{"compound": "Sn2Si4C3Ge3", "space_group": "Pm, no. 6", "method": "r2SCAN", "remark": "doubtful", "D(E) averaged from about 0.4 eV below to about 0.4 eV above E_F [states/eV per atom]": 0.208}
{"compound": "(11-20) RhTeS2 surface", "space_group": "R-3m, no. 166", "system": "5.3 Å slab", "method": "r2SCAN", "calculated energy band gap [eV]": 0.00}